We ran r2SCAN+rVV10 on Tl<sub>2</sub>Si<sub>2</sub>O<sub>7</sub> (C2/m) and found that its density ρ is 6.86 g cm⁻³, its decomposition energy ΔE<sub>d</sub> (compound minus competing phases) is 11 meV atom⁻¹ and its energy of cohesion is 5.16 eV/atom. When a (0001)-oriented surface of Pd-Au compound Pd<sub>3</sub>Au<sub>7</sub> (P3) (slab: large) is calculated with r²SCAN, the O adsorption energy (r2SCAN) is 2.46 eV, the *OOH adsorption energy ΔE from r2SCAN is 4.29 eV and the atomic oxygen adsorption energy minus OOH adsorption energy from the r²SCAN meta-GGA is -1.83 eV. When BiAs<sub>3</sub>O<sub>9</sub> (P-3m1) is calculated with r²SCAN, the G is 63 GPa and the E is 163 GPa. When a (001)-oriented surface of MgPd<sub>5</sub>Si (magnesium palladium silicide) (P4/mmm) is calculated with RPBE, the RPBE ΔE<sub>ads</sub>(*H) is -0.26 eV. When Ca3TeSeS (Imm2) is calculated with r2SCAN+rVV10, the enthalpy of formation is -2.20 eV/atom. When ErNb<sub>4</sub>Se<sub>8</sub> (erbium niobium selenide) (P6<sub>3</sub>/mmc) is calculated with r2SCAN+rVV10 (remark: 4f moments left out; the magnetic order is undecided), the maximum on-site magnetic moment is 0.09 μB, the J<sub>s</sub> is 0.02 T, the absolute value of the spin polarization at E<sub>F</sub> is 21 % and the magnetic energy difference ΔE = E<sub>other</sub> − E<sub>FM</sub> (lowest-energy other order) is 1 meV per magnetic atom. We ran r2SCAN+rVV10 on CsAu<sub>3</sub>S<sub>2</sub> (cesium gold sulfide) (P-3m1) and found that its calculated bandgap energy is 2.10 eV. When Hg<sub>2</sub>Ag<sub>2</sub>SiS<sub>5</sub> (P-4) is calculated with r²SCAN, the net magnetization is 0.00 Bohr magnetons per atom. When ScNi<sub>6</sub>Si<sub>4</sub> (scandium nickel silicide) (P-6m2) is calculated with r²SCAN, the atomic volume is 12.0 Å^3/atom. When the (010) surface of Ba3Ge2Se2 (Amm2) is calculated with r2SCAN+rVV10, the γ<sub>surf</sub> is 0.43 J/m². When HfGa<sub>2</sub>Mg<sub>2</sub>Lu<sub>2</sub>GeO<sub>12</sub> (Ibca) (ion: Mn2+) is calculated with r2SCAN+U, scaled to measurement, the E<sub>em</sub>(Mn²⁺) from r²SCAN+U is 2.02 eV. We ran HSE06 on AlSiTe (R-3m) and found that its calculated bandgap energy is 1.66 eV. We ran PBE0 on Ga<sub>2</sub>Mg<sub>21</sub>Ca<sub>11</sub>Na<sub>2</sub>O<sub>36</sub> (P-3m1) and found that its calculated bandgap energy is 5.73 eV. When MgB<sub>12</sub>C<sub>2</sub> (Imma) is calculated with HSE06, the calculated smallest direct band-gap energy E<sub>g</sub>,dir is 3.11 eV. When CuZn<sub>2</sub>AlTe<sub>4</sub> (copper zinc aluminum telluride) (I-42m) is calculated with DD-r2SCANH with spin-orbit coupling, the calculated bandgap energy is 2.15 eV. When CsNdIr<sub>4</sub>Si<sub>4</sub> (cesium neodymium iridium silicide) (P4/mmm) is calculated with r²SCAN, the density ρ is 9.25 g cm⁻³, the decomposition energy ΔE<sub>d</sub> (compound minus competing phases) is 49 meV atom⁻¹ and the D(E<sub>F</sub>) is 0.40 per eV per atom. When CaBe8N6 (C2/m) is calculated with r2SCANh, the calculated bandgap energy is 3.75 eV. We ran r²SCAN on Th<sub>6</sub>Pr<sub>4</sub>H<sub>6</sub>Se<sub>15</sub> (P6<sub>3</sub>/m) and found that its atomic volume is 22.2 Å^3/atom. We ran r²SCAN on SrSi4O9 (P-6c2) and found that its bulk elastic modulus is 146 GPa. We ran r²SCAN on Fe3Pt2Ga (Immm) and found that its calculated bandgap energy is 0.00 eV. We ran r²SCAN on Cu<sub>7</sub>Ge<sub>2</sub> (copper germanide) (C2/m) and found that its atomic volume is 12.2 Å^3/atom. When Ba6Hf3O10(O2)2 (C2/c) is calculated with a learned potential, on slabs that it relaxed and DFT didn't, the mean surface energy γ of the equilibrium morphology (slabs relaxed by ML force field, not by DFT) is 0.81 J/m², the surface area share of the dominant form in the equilibrium morphology (slabs relaxed by ML potential, not DFT) is 57 %, the flatness of the Wulff construction from slabs optimized with a machine-learned interatomic potential and not with DFT is 2.44, the elongation of the Wulff polyhedron based on surface slabs relaxed by a machine-learned force field instead of DFT is 1.01 and the sphericity of the equilibrium crystal shape from slabs relaxed with a machine-learning potential rather than DFT is 0.77. We ran r²SCAN on the Ba-Pt-Cu compound BaPt<sub>4</sub>Cu (P-6m2) and found that its G is 62 GPa and its E is 163 GPa. We ran r²SCAN on ZnSc3GaAl2O10 (C2/c) and found that its average surface energy γ<sub>avg</sub> of the Wulff particle is 0.65 J/m², its proportion of the equilibrium particle surface occupied by the dominant facet type is 67 %, its flatness of the equilibrium crystal habit is 3.82, its elongation of the Wulff shape is 1.01, its degree of sphericity of the equilibrium crystal habit is 0.66 and its formation energy ΔE<sub>f</sub> for a 5 nm crystallite is -3.084 eV/atom.